{"compound": "monoclinic ZrTiSnSe₆", "space_group": "Cm, No. 8", "system": "two-dimensional crystal, 2-layer stack", "method": "r²SCAN+rVV10", "remark": "doubtful", "ionization energy [eV]": 5.96}
{"compound": "tetragonal ordered Ca₂Si₀.₅Ge₀.₅ (1 0 1)", "space_group": "P4/mmm, No. 123", "system": "slab thickness = 16.4 Å", "method": "RPBE", "ionization energy [eV]": 2.71}